Simulation summary

bare α-Al2O3(0001), surface Al atom (bonded to 3 O, and to N of the adsorbate; 0.5 Å above the adsorbate-free surface's top heavy atom) beside intact adsorbed SiH2(NHtBu)2, coverage 0.73 per nm² by r²SCAN on r²SCAN+rVV10 geometries (remark: partly dissociated, with a bond stretched by over 18%; a bond of the surface opens) -> net Bader charge of the aluminum atom in the ground state 2.46 e, Al Bader charge (core-hole state, incl. hole charge) 2.92 e